DFT results

At the HSE06 level, Hf on Al's site next to Sc on Al's site in wurtzite AlN (P63mc) (in its lowest form at each charge) (remark: not checked against measurements) shows a formation energy change ΔE$_{form}$ at the VBM for defect charge +1 and a -1.5% hydrostatic change in cell volume of 297 meV, a formation energy change ΔE$_{form}$ at the VBM for defect charge +1 and a +1.5% hydrostatic change in cell volume of -287 meV, a formation enthalpy change of the defect in charge state +1 with -2% equibiaxial strain in the (001) plane, Fermi energy at the valence-band edge of 610 meV, a formation enthalpy change of the defect in charge state +1 with +2% equibiaxial strain in the (001) plane, Fermi energy at the valence-band edge of -631 meV, a formation energy at -1% strain under [100] uniaxial stress relative to the unstrained crystal, charge state +1, energetically most favourable orientation, Fermi level at the valence band maximum of 101 meV and a formation energy at +1% strain under [100] uniaxial stress relative to the unstrained crystal, charge state +1, energetically most favourable orientation, Fermi level at the valence band maximum of -116 meV.